| Formula | Symmetry | Method | Remark | E_mix (ref. RbHPo and CsHPo, both Amm2) [meV atom⁻¹] |
|---|---|---|---|---|
| CsRb3H4Po4 | Imm2 | r2SCAN+SOC | doubtful: it includes the strain energy of another functional's geometry | 2.481 |